| compound | symmetry | system | experimental value | method | remark | result |
|---|---|---|---|---|---|---|
| Ba2N2F | No. 15 | (001)-plane biaxial strain: +1% | - | PET-MAD-S 1.6 (machine-learned potential) | - | volume per atom 21.7 Å^3/atom |
| ThCr2Si2-type LaCo2P2 | - | P = 6 GPa | LaCo2P2 (I4/mmm) at ambient pressure: band gap = 0 eV (a metal, no gap) | DFT (PBEsol) | - | calculated band gap E_g 0.00 eV |
| LuOH | R-3m | - | - | hybrid DFT (HSE06) | - | calculated band gap E_g 4.00 eV |
| Rh3Sb | I4/mmm | - | - | PET-OMat-S (machine-learned potential) | - | C44 78.75 GPa; Hill-averaged Poisson ratio 0.375; longitudinal wave velocity of the polycrystalline aggregate 4.802 km/s; polycrystalline shear wave velocity 2.148 km/s; Debye temperature from elastic constants 289.6 K |
| Sr2IrH5 | No. 107 | +3.6% [001] uniaxial strain, lateral dimensions fixed | - | PET-OMAD-S (machine-learned potential) | - | minimum optical phonon frequency ω_min at the Γ point (imaginary modes negative) 112.0 cm-1 |
| In2Ga4PAs5 | No. 156 | - | - | SevenNet-l3i5+D3(BJ) (machine-learned potential) | - | volume per atom 24.3 Å^3/atom |
| NbIr2Cu | P4/mmm | - | - | DFT (r2SCAN) | - | volume per atom 14.4 Å^3/atom |
| MnPb2 | No. 140 | [110], [001] shear strain component = +1.5% | - | DFT (r2SCAN) | - | electronic density of states near the Fermi level (within about 0.2 eV) 0.518 states/eV per atom; maximum local spin moment 4.198 Bohr magnetons; strain energy per atom 0.315 meV atom⁻¹; shear stress σ_s 0.284 GPa |
| HgCdZn2Te4 | No. 115 | - | - | PET-OMat-S (machine-learned potential) | - | C44 24.23 GPa; Hill-averaged Poisson ratio 0.304; longitudinal wave velocity of the polycrystalline aggregate 3.170 km/s; polycrystalline shear wave velocity 1.681 km/s; Debye temperature from elastic constants 174.5 K |
| ZnGeN2 (zinc germanium dinitride) | No. 122 | (001)-plane biaxial strain: +0.5% | - | N12 | - | strain energy per atom 0.369 meV atom⁻¹; ⟨σ_∥⟩ (tension positive) 1.154 GPa |
| Sr4O2I3Br | No. 8 | - | - | DFT (LDA) | - | CBM effective mass 0.29 m_0 |
| Cd2Zn3S2Se3 | No. 44 | [010] axis strained uniaxially by -1.5% | - | DFT (PBEsol) | doubtful | ε_s 10.4 |
| Pd2Ni4ZnCd5 | I4/mmm | at 1.5 GPa | - | hybrid DFT (HSE06) | - | electronic density of states near the Fermi level (within about 0.4 eV) 0.276 states/eV per atom |
| LiYS2 | No. 122 | - | - | DFT (r2SCAN) | doubtful | reciprocal of the direction-averaged inverse hole effective mass 2.267 m_0 |
| BaSrAuBi | No. 216 | - | - | DFT (r2SCAN) | - | calculated band gap E_g 0.71 eV |
| KRbMg2As2 | No. 99 | - | - | PET-OMAD-S (machine-learned potential) | - | minimum optical phonon frequency ω_min at the Γ point (imaginary modes negative) 77.91 cm-1; average lattice thermal conductivity at room temperature 2.273 W m-1 K-1; κ_lat ⊥ c at room temperature 2.977 W m-1 K-1; lattice contribution to the c-axis thermal conductivity at room temperature 0.867 W m-1 K-1; isotropic average of the lattice thermal conductivity tensor at room temperature in the absence of isotopic disorder 2.311 W m-1 K-1 |
| InAlSTe | No. 6 | (001)-plane biaxial strain: -0.5% | - | r2SCAN0 | - | calculated band gap E_g 1.82 eV |
| Ba3SrNb2O9 | No. 164 | (0001) biaxial strain, ε_∥ = +2.4%, ε_⊥ = 0 | - | hybrid DFT (HSE06) | - | calculated band gap E_g 4.28 eV |
| K2YBiS4 | No. 10 | - | - | r2SCAN+D3(BJ)-ATM | doubtful: it includes the strain energy of another functional's geometry | heat of formation -1.65 eV atom⁻¹ |
| BeZn3S2Te2 | No. 38 | - | - | DFT (PBEsol) | - | volume per atom 21.9 Å^3/atom |
| Sr4OSe3 | No. 166 | - | - | r2SCAN+D3(BJ) | - | minimum optical phonon frequency ω_min at the Γ point (imaginary modes negative) 59.65 cm-1; direction-averaged n(0) 2.153; Δn (n_e − n_o) 0.004 |
| NiPt3Co4 | No. 21 | - | - | DFT (LDA) | - | electronic density of states near the Fermi level (within about 0.2 eV) 1.222 states/eV per atom; spin polarization near E_F -61.82 %; maximum local spin moment 1.770 Bohr magnetons |
| Rb2PbI4 | No. 12 | - | - | DFT (r2SCAN) | without LO-TO splitting | maximum zone-center phonon frequency (no LO-TO splitting) 97 cm-1 |
| Li2MgHgF6 | No. 146 | - | - | DFT (PBEsol) | - | ε_s 9.5 |